First-principles data

Crystal  Symmetry  Theory  Intraband plasma frequency [eV]  Fermi velocity vF (rms) [×10⁵ m/s]  Bulk resistivity × electron mean free path [×10⁻¹⁶ Ω m²]  Smallest principal plasma frequency [eV]  max. plasma freq. [eV]  Resistivity–mean free path product along the best axis [×10⁻¹⁶ Ω m²]
As2BiSr4  #122  r2SCAN+rVV10  1.69  1.97  38.8  1.65  1.72  38.1